| Formula | Case | Functional | Remark | Result |
|---|---|---|---|---|
| Se at the fcc Cu Σ5 (210)[001] symmetric tilt GB | most stable interstitial site that displaces no host atom, one solute atom per 0.86 nm² | DFT (r2SCAN) | this method missed its lab check | segregation energy from a substitutional site in bulk Cu (negative if bound) -0.17 eV |
| Zn at the coincidence interface of Cu(111) with Ti(0001) | one solute atom per 0.66 nm², matched at 4:3 surface cells, rotated by 30°, Ti strained by -0.6% and -0.6% | RPBE | not checked against measurements; an idealized interface, with no sites tried inside the Ti | segregation energy from a substitutional site in bulk Cu (negative if bound) (most stable site) -0.02 eV |
| Ga at the coincidence interface of Cu(111) with Ti-terminated TiN(111) | one solute atom per 0.66 nm², matched at 4:3 surface cells, rotated by 30°, TiN strained by -2.4% and -2.4% | DFT (PBEsol) | not checked against measurements; an idealized interface, with no sites tried inside the TiN | segregation energy from a substitutional site in bulk Cu (negative if bound) (most stable site) -0.29 eV |
| nickel at the commensurate interface between Cu(111) and the Ta-terminated (0001) surface of trigonal Ta2N | solute on the most compressed Cu site, one per 0.72 nm², 13:9 cell match, 13.9° rotation, Ta2N strain -1.2% and -1.2% | DFT (r2SCAN) | not checked against measurements; an idealized interface, with no sites tried inside the Ta2N | segregation energy from a substitutional site in bulk Cu (negative if bound) -0.13 eV |
| Y at the Cu(111)/Ru(0001) coincidence interface | substituted for Cu at a distance of 3.2 Å from the interface, solute areal density 1/(0.72 nm²), lattice-matched with 13:12 surface cells at a relative rotation of 16.1°, Ru lattice strained -2.7% and -2.7% | DFT (r2SCAN) | not checked against measurements; an idealized interface, with no sites tried inside the Ru | segregation energy from a substitutional site in bulk Cu (negative if bound) -0.14 eV |